Pd₂₀La₃Si₆ in Fm3̄m, No. 225 by r2SCAN meta-GGA => mean Bader atomic volume of lanthanum 19.1 Å3, mean Bader atomic volume of palladium 17.6 Å3, mean Bader atomic volume of silicon 10.4 Å3
C17H10F4N2 in P-1 by r2SCAN+rVV10 => mean Bader atomic volume of carbon 9.4 Å3, mean Bader atomic volume of hydrogen 6.4 Å3, mean Bader atomic volume of nitrogen 13.3 Å3, mean Bader atomic volume of fluorine 14.7 Å3